HfZrAg [Immm, #71] by r2SCAN => volume per atom 21 Å^3/atom
K2NiF4-type Ba2ZrO4, +2% uniaxial strain along [001] by PBEsol => theoretical direct band gap 3.235 eV
delafossite CuInO2 [R-3m], +2.25% shear strain between [0001] and [11-20] by PBEsol+D3 => elastic strain energy 0.218 meV per atom, shear stress 0.236 GPa
Li2RaGeSe4 [I-42m] by PET-MAD-S 1.6 (machine-learned potential) => volume per atom 27 Å^3/atom
Cu3InSnBi [R3, #146] by PET-OMAD-S (machine-learned potential) => volume per atom 19 Å^3/atom
Ta3AsS6 [P2_1/m, #11] by rev-vdW-DF2 => avg. 1NN shell distance (Ta site) 2.515 Å
SrPtO3 [P6_322, #182] by MACE-MPA-0 (machine-learned potential) => arithmetic mean of the Voigt and Reuss shear moduli 37.14 GPa, Hill Young's modulus EH 97.12 GPa, elastic stiffness c11 113.3 GPa, elastic stiffness c12 65.88 GPa, elastic stiffness c13 45.82 GPa, elastic stiffness c33 238.7 GPa
Mn2Co5Si [Pbam, #55] by r2SCAN => theoretical bandgap 0.0 eV